{"formula": "Cu", "sg": "Fm-3m", "case": "Mg-B pair (Mg on Cu's site and interstitial B), 108-site supercell, 4.07 Å apart, sharing 1 host neighbour, B beside 6 Cu", "xc": "RPBE on rescaled r²SCAN geometries", "remark": "not checked against measurements; the lone B has another site of nearly the same energy; may not be converged with the k-mesh", "pair binding energy (positive when binding is favorable) [eV]": 0.009}